Simulation summary

When YNi2Cu4 (I4/mmm) is calculated with PBEsol, the average DOS within approximately ±0.2 eV of the Fermi level is 0.511 states/eV per atom, the shear modulus (VRH average) is 53.81 GPa, the E_VRH is 143.9 GPa, the elastic stiffness coefficient c11 is 202.8 GPa, the elastic stiffness coefficient c12 is 147.4 GPa and the elastic stiffness coefficient c13 is 88.32 GPa.

When Ni5Zn2As (I4/mmm) is calculated with HSE12s, the average DOS within approximately ±0.2 eV of the Fermi level is 0.361 states/eV per atom.